Computed values

Crystal  Space group  System  Functional  Result
HfZrO$_{4}$  Cmmm  point defect Se$_{O}$, 4j site coordinated to 2 Hf and 1 Zr atoms, average bond length 2.10 Å  DD-RSH-CAM  nearest-neighbour Se–O distance, charge state +6 1.65 Å; Se off-site displacement, q = +6 1.75 Å; nearest-neighbour Se–O distance, charge state +4 1.73 Å; Se off-site displacement, q = +4 1.68 Å; nearest-neighbour Se–Zr distance, charge state 0 2.50 Å; Se off-site displacement, q = 0 0.70 Å
Aurivillius-phase SrBi$_{2}$Ta$_{2}$O$_{9}$  Cmc2$_{1}$  point defect Se$_{O}$, Wyckoff 8b site, 1-fold coordinated by Ta, mean neighbour distance 1.89 Å  DD-RSH-CAM  nearest-neighbour Se–O distance, charge state +6 1.69 Å; Se off-site displacement, q = +6 1.35 Å; nearest-neighbour Se–Ta distance, charge state 0 2.49 Å; Se off-site displacement, q = 0 0.75 Å
rhombohedral BaTiO$_{3}$  -  point defect Se$_{O}$  HSE06  nearest-neighbour Se–O distance, charge state +4 1.76 Å; Se off-site displacement, q = +4 1.03 Å; nearest-neighbour Se–O distance, charge state +2 1.86 Å; Se off-site displacement, q = +2 0.26 Å; nearest-neighbour Se–Ti distance, charge state 0 2.35 Å; Se off-site displacement, q = 0 0.08 Å
bromellite (BeO)  -  point defect Se$_{O}$  r²SCAN  nearest-neighbour Se–O distance, charge state +2 1.93 Å; Se off-site displacement, q = +2 0.28 Å; nearest-neighbour Se–Be distance, charge state +1 2.02 Å; Se off-site displacement, q = +1 0.03 Å; nearest-neighbour Se–Be distance, charge state -2 1.99 Å; Se off-site displacement, q = -2 0.20 Å